DFT results

HSE06+D3 run on AgCuCdSiS4 in I-4, no. 82 finished: formation energy from the elements = -0.59 eV per atom
r²SCAN run on V3Mo2B6 in Cmmm, no spin finished: formation energy from the elements = -0.75 eV per atom